Q: What does DFT-HSE06 give for a neutral Ag-on-Ca antisite defect in AgCaInY in F-43m (32-site supercell, all Δμ = 0 relative to the elemental phases) (remark: doubtful: it includes the strain energy of another functional's geometry)?
A: The defect formation enthalpy ΔHf is 0.9 eV.

Q: What does PET-OMat-S+D3(BJ) (machine-learned potential) give for a neutral As vacancy (site 1 of 2) in AsTe2 in P21 (As-rich limit, 36-atom supercell) (remark: doubtful: it relaxed to a cell whose proportions differ from the given one's by over 8%)?
A: The defect formation enthalpy ΔHf is 0.7 eV.

Q: What does DFT-PBEsol give for a neutral Mo vacancy in MoN3W2 in P-6m2 (24-site supercell, all Δμ = 0 relative to the elemental phases)?
A: The defect formation enthalpy ΔHf is -0.8 eV.

Task: estimate the SevenNet-l3i5 (machine-learned potential) result for a neutral Hf vacancy (site 2 of 3) in Hf5NbRu6 in Immm (24-atom cell, from the pure elements).
Answer: defect formation enthalpy ΔHf 2.5 eV

Task: estimate the r²SCAN+D3(BJ) result for a neutral S vacancy (next to 2 Sn and 1 Ti) in HfTi2SnS8 in P2/m (24-atom cell, from the pure elements).
Answer: defect formation enthalpy ΔHf 1.8 eV

Task: estimate the r²SCAN+D3(BJ) result for neutral Ar at an interstitial site in CaO4W in P2/c (24-site supercell, all Δμ = 0 relative to the elemental phases).
Answer: defect formation enthalpy ΔHf 5.6 eV

Task: estimate the r²SCAN+rVV10 result for a neutral Sb vacancy (5-fold site) in La2Ni4PdSb3 in P-4m2 (30-site supercell, all Δμ = 0 relative to the elemental phases).
Answer: defect formation enthalpy ΔHf 3.1 eV

Task: estimate the DFT-HSE06 result for neutral interstitial Ir in Ir2Si2Sr in I4/mmm (25-site supercell, all Δμ = 0 relative to the elemental phases) (remark: doubtful: it includes the strain energy of another functional's geometry).
Answer: defect formation enthalpy ΔHf 2.0 eV

Task: estimate the r²SCAN+SOC result for neutral interstitial Pd in LuPd2Si2 in I4/mmm (25-site supercell, all Δμ = 0 relative to the elemental phases).
Answer: defect formation enthalpy ΔHf 1.4 eV

Task: estimate the DFT (LDA) result for a neutral Te vacancy (site 1 of 2) in BaMo6Te6 in P-6 (26-atom cell, from the pure elements) (remark: doubtful: it includes the strain energy of another functional's geometry).
Answer: defect formation enthalpy ΔHf 2.7 eV

Q: What does rev-vdW-DF2 give for a neutral O vacancy (site 1 of 3) in Ba4C2CuNaO10 in I-42m (36-site supercell, all Δμ = 0 relative to the elemental phases) (remark: doubtful: it includes the strain energy of another functional's geometry)?
A: The defect formation enthalpy ΔHf is 4.9 eV.

Task: estimate the DFT-PBEsol result for a neutral Cu vacancy (site 2 of 3) in Cu9In2Mg in C2/m (36-site supercell, all Δμ = 0 relative to the elemental phases).
Answer: defect formation enthalpy ΔHf 1.0 eV

Task: estimate the DFT-r2SCAN result for a neutral Li vacancy (site 2 of 3) in Li7NbO6 in R3 (28-site supercell, all Δμ = 0 relative to the elemental phases).
Answer: defect formation enthalpy ΔHf 4.0 eV

Task: estimate the DFT-HSE06 result for a neutral Cr vacancy in CrLaN4Zr2 in P21/m (32-site supercell, all Δμ = 0 relative to the elemental phases) (remark: doubtful: it includes the strain energy of another functional's geometry).
Answer: defect formation enthalpy ΔHf -1.0 eV

Task: estimate the DFT-HSE06 result for a neutral Sc vacancy (site 1 of 2) in C2Sc4SeSn in P-6m2 (32-site supercell, all Δμ = 0 relative to the elemental phases) (remark: doubtful: it includes the strain energy of another functional's geometry).
Answer: defect formation enthalpy ΔHf 6.9 eV

Q: What does DFT-r2SCAN give for a neutral Si vacancy (next to 2 Hf, 4 Pt and 2 Si) in HfMoPt4Si6 in Pm (24-site supercell, all Δμ = 0 relative to the elemental phases)?
A: The defect formation enthalpy ΔHf is 1.9 eV.